[r2SCAN+rVV10] cubic Cu3TaTe4 (P-43m, #215), element: Cu: average binding energy per Cu atom in the voids = -0.76 eV, volume expansion upon Cu insertion = 1.6 %, number of Cu atoms inserted per formula unit = 4